First-principles data

r2SCAN gives TmIr2 in Fd-3m a CIELAB lightness L* of 85, a colour parameter a* of 1, a CIELAB b* of 0.00 and a colour coordinate C* (CIELAB) of 1.

r2SCAN with spin–orbit coupling predicts that monoclinic Fr2SiS3 in C2/m, No. 12 has a SOC-induced valence-band spin splitting of 0.00 meV, a linear spin-splitting coefficient for holes of 0.00 eV Å, a conduction-band spin splitting of 0.00 meV and a k-linear conduction-band spin-splitting coefficient of 0.00 eV Å.

r2SCAN predicts that AuSc6O12 in R-3 has a principal component of the electric field gradient at the scandium site of -3.28 ×10²¹ V/m², an asymmetry parameter of the electric field gradient at Sc of 0.42, a size of the Sc NMR quadrupolar coupling CQ of 17.4 MHz and a highest Sc NQR frequency of 3.67 MHz.

HSE06 predicts that K2Co(H2P2O7)2·2H2O in P-1 has a calculated Eg of 5.14 eV.

r2SCAN+U+rVV10 gives monoclinic AgFe2Cl6 in C2, No. 5 a magnetic moment per atom of 0.11 μB per atom.

r2SCAN predicts that rhombohedral K5H4Cl in R-3m, No. 166 has a principal component of the electric field gradient at the chlorine site of 1.66 ×10²¹ V/m², an asymmetry parameter of the electric field gradient at Cl of 0.00, a size of the Cl NMR quadrupolar coupling CQ of 3.29 MHz and a highest Cl NQR frequency of 1.64 MHz.

r2SCAN+rVV10 shifted to the HSE06 gap predicts that monoclinic C11H12N2O in P21, No. 4 has a long-wavelength refractive index of 1.75, an ion-clamped dielectric constant of 3.05, a n at 589 nm of 1.79, a zero-frequency electronic birefringence Δn(0) of 0.251, a birefringence (λ = 589 nm) of 0.279 and an Abbe's number of 26.

r2SCAN predicts that tetragonal NiRh2ZnC in P4/mmm, No. 123 has a principal component of the electric field gradient at the nickel site of 5.27 ×10²¹ V/m², an asymmetry parameter of the electric field gradient at Ni of 0.00, a size of the Ni NMR quadrupolar coupling CQ of 20.6 MHz, a highest Ni NQR frequency of 10.3 MHz, a principal component of the electric field gradient at the rhodium site of -0.33 ×10²¹ V/m² and an asymmetry parameter of the electric field gradient at Rh of 0.57.

r2SCAN gives rhombohedral Mg2B in R-3m, No. 166 an average Bader volume per Mg atom of 15.7 Å³ and an average Bader volume per B atom of 14.1 Å³.

r2SCAN+rVV10 gives monoclinic C10H12N2O6S2 in P21/c, No. 14 an occupation n_2p per N atom of 3.8, a nitrogen 2p band centre (filled states only, valence band top at zero) of -8.68 eV, an occupation n_3p per S atom of 1.5 and a sulfur 3p band centre (filled states only, valence band top at zero) of -7.16 eV.

r2SCAN gives orthorhombic SrPt3P in Cmcm, No. 63 an imaginary part of the interband dielectric function at 0.5 eV of 24, an imaginary part of the interband dielectric function at 0.75 eV of 23, an imaginary part of the interband dielectric function at 1 eV of 24, an imaginary part of the interband dielectric function at 1.25 eV of 23, an imaginary part of the interband dielectric function at 1.5 eV of 18 and an imaginary part of the interband dielectric function at 2 eV of 20.

r2SCAN+rVV10 gives trigonal Cs2KAt3 in P-3m1, No. 164 an energy offset between the first and second valence bands of 0.00 eV.